Simulation summary

CH4 adsorbed on Rh(211)
functional: detailed balance with unit sticking on r2SCAN+rVV10//rev-vdW-DF2
remark: the same calculation in rev-vdW-DF2 missed its lab check on binding energies; the slab's lower magnetic state isn't used
log10 of the thermal desorption rate constant k_des in s⁻¹ at 200 °C: 9.9
log10 of the thermal desorption rate constant k_des in s⁻¹ at 300 °C: 10.4
log10 of the thermal desorption rate constant k_des in s⁻¹ at 400 °C: 10.8

PF3 adsorbed on Si-terminated hexagonal MoSi2(10-11)
functional: detailed balance with unit sticking on optB88-vdW//rev-vdW-DF2
remark: the same calculation in rev-vdW-DF2 missed its lab check on binding energies
log10 of the thermal desorption rate constant k_des in s⁻¹ at 200 °C: 6.8
log10 of the thermal desorption rate constant k_des in s⁻¹ at 300 °C: 8.5
log10 of the thermal desorption rate constant k_des in s⁻¹ at 400 °C: 9.7

BHI2 adsorbed on Mo(110)
functional: detailed balance with unit sticking on rev-vdW-DF2
remark: this method missed its lab check on binding energies; some starts fell apart, so it may be short-lived
log10 of the thermal desorption rate constant k_des in s⁻¹ at 200 °C: 2.4
log10 of the thermal desorption rate constant k_des in s⁻¹ at 300 °C: 4.9
log10 of the thermal desorption rate constant k_des in s⁻¹ at 400 °C: 6.5

SiBr4* on TiSi2(131) (C54 phase, Si/Ti termination, cell with a < b < c)
functional: detailed balance with unit sticking on optB88-vdW//rev-vdW-DF2
remark: the same calculation in rev-vdW-DF2 missed its lab check on binding energies; a pose with a barely broken bond is lower; some starts fell apart, so it may be short-lived
log10 of the thermal desorption rate constant k_des in s⁻¹ at 200 °C: 5.0
log10 of the thermal desorption rate constant k_des in s⁻¹ at 300 °C: 6.8
log10 of the thermal desorption rate constant k_des in s⁻¹ at 400 °C: 8.0

RuF3/Ru(0001) adsorption system
functional: detailed balance with unit sticking on optB88-vdW//rev-vdW-DF2
remark: the same calculation in rev-vdW-DF2 missed its lab check on binding energies; some starts fell apart, so it may be short-lived
log10 of the thermal desorption rate constant k_des in s⁻¹ at 200 °C: -28.2
log10 of the thermal desorption rate constant k_des in s⁻¹ at 300 °C: -20.0
log10 of the thermal desorption rate constant k_des in s⁻¹ at 400 °C: -14.2

SiF4/W(110) adsorption system
functional: detailed balance with unit sticking on rev-vdW-DF2
remark: this method missed its lab check on binding energies
log10 of the thermal desorption rate constant k_des in s⁻¹ at 200 °C: 12.9
log10 of the thermal desorption rate constant k_des in s⁻¹ at 300 °C: 13.1
log10 of the thermal desorption rate constant k_des in s⁻¹ at 400 °C: 13.3

AlH2I(ads) on Al3Ti(110) with Al termination
functional: detailed balance with unit sticking on optB88-vdW//rev-vdW-DF2
remark: the same calculation in rev-vdW-DF2 missed its lab check on binding energies
log10 of the thermal desorption rate constant k_des in s⁻¹ at 200 °C: -3.1
log10 of the thermal desorption rate constant k_des in s⁻¹ at 300 °C: 0.4
log10 of the thermal desorption rate constant k_des in s⁻¹ at 400 °C: 2.9

IrO3/Ir(211) adsorption system
functional: detailed balance with unit sticking on RPBE//rev-vdW-DF2
remark: the same calculation in rev-vdW-DF2 missed its lab check on binding energies
log10 of the thermal desorption rate constant k_des in s⁻¹ at 200 °C: -12.9
log10 of the thermal desorption rate constant k_des in s⁻¹ at 300 °C: -7.5
log10 of the thermal desorption rate constant k_des in s⁻¹ at 400 °C: -3.8